First-principles data

[PET-OMat-S+D3(BJ) (machine-learned potential)] Al5Sb3Te3 (Pmm2), biaxially strained by +1.5% in the (001) plane: energy relative to the unstrained cell = 2.743 meV/atom, mean in-plane stress, positive in tension = 0.943 GPa
[DFT-r2SCAN] TaNb3As2P2 (Cm), biaxially strained by +1.5% in the (001) plane: energy relative to the unstrained cell = 6.598 meV/atom, mean in-plane stress, positive in tension = 4.440 GPa
[EAM (force field)] Fe2Pt3Ni2 (Cm), -2% biaxial strain in the (010) plane: energy relative to the unstrained cell = 7.341 meV/atom, mean in-plane stress, positive in tension = -4.721 GPa
[DFT-r2SCAN] Na2ZnBr4 (Cmmm), +2% biaxial strain in the (001) plane, other dimensions held: energy relative to the unstrained cell = 2.386 meV/atom, mean in-plane stress, positive in tension = 0.720 GPa
[DFT-HSE06] ordered Mn8Sn0.5Ge0.5 (C2/m), uniaxial strain ∥ [010]: +3.6%, transverse dimensions constant: energy relative to the unstrained cell = 17.05 meV/atom, uniaxial stress, positive in tension = 12.72 GPa
[DFT-PBEsol] Ag2ZnSiS4 (I-4), -3% biaxial strain in the (001) plane: energy relative to the unstrained cell = 8.473 meV/atom, mean in-plane stress, positive in tension = -2.240 GPa
[SOGGA11] ordered Sn0.2Ge0.8Se (Immm), uniaxial strain ∥ [001]: -1%: energy relative to the unstrained cell = 0.706 meV/atom, uniaxial stress, positive in tension = -0.889 GPa
[MACE-MPA-0 (machine-learned potential)] AgCu (R-3m), uniaxial strain ∥ [0001]: -1.5%: energy relative to the unstrained cell = 1.414 meV/atom, uniaxial stress, positive in tension = -1.970 GPa
[DFT-r2SCAN] Cd2Hg2ZnSe3S2 (Cm), +2% biaxial strain in the (100) plane, other dimensions held: energy relative to the unstrained cell = 7.504 meV/atom, mean in-plane stress, positive in tension = 2.335 GPa
[PET-OMAD-S (machine-learned potential)] Pt4Ag3Sn (I4/mmm), biaxially strained by -1.2% in the (110) plane: energy relative to the unstrained cell = 3.083 meV/atom, mean in-plane stress, positive in tension = -2.524 GPa
[non-SCC DFTB (tight binding)] beta-tridymite SiO2 (P63/mmc), applied [1-100]–[0001] shear of +2.4%: energy relative to the unstrained cell = 1.385 meV/atom, shear stress = 1.140 GPa
[r2SCAN+D3(BJ)] AlIn2Se3 (P1), uniaxial strain ∥ [010]: +2.4%: energy relative to the unstrained cell = 3.315 meV/atom, uniaxial stress, positive in tension = 1.598 GPa
[PET-OMat-S (machine-learned potential)] CsBiSSe (R3m), (0001) biaxial strain, ε∥ = +1.6%, ε⊥ = 0: energy relative to the unstrained cell = 3.831 meV/atom, mean in-plane stress, positive in tension = 1.129 GPa
[r2SCAN+D3(BJ)] AgAlSe2 (P-4m2), (001) biaxial strain, ε∥ = +3%, ε⊥ = 0: energy relative to the unstrained cell = 16.34 meV/atom, mean in-plane stress, positive in tension = 3.450 GPa
[PET-OMat-S (machine-learned potential)] KV2S2O (P4/mmm), biaxially strained by -0.8% in the (001) plane: energy relative to the unstrained cell = 1.637 meV/atom, mean in-plane stress, positive in tension = -1.717 GPa
[r2SCAN+rVV10] Ba2Sr4N3H3 (C2/m), biaxially strained by +0.5% in the (010) plane: energy relative to the unstrained cell = 0.258 meV/atom, mean in-plane stress, positive in tension = 0.405 GPa